TASK predicts that V_{O}[0] (next to 1 Ge) in monoclinic SnCd4GeO8 (C2/m) (periodic cell with 28 atoms) has a calculated maximum gap around the Fermi energy of 0.837 eV and a calculated HOMO-LUMO energy gap ΔEHL of 0.837 eV.

HSE06 predicts that monoclinic GaLi5S4 (P2_1/m) has a calculated maximum gap around the Fermi energy of 3.931 eV and a calculated HOMO-LUMO energy gap ΔEHL of 3.931 eV.

HISS gives a (100)-oriented surface of orthorhombic GaZnSr (Imm2) (9.2-Å-thick slab) a DOS near EF (about ±0.2 eV) of 0.357 states/eV per atom.

PBEsol gives a neutral Te interstitial in V2Te3 (R-3c) (30-atom cell) a DOS near EF (about ±0.4 eV) of 0.737 states/eV per atom, a spin polarization near the Fermi level of -0.46 %, a total spin moment ms of the cell of 0.285 Bohr magnetons and a maximum spin magnetic moment on a single atom of 1.988 Bohr magnetons.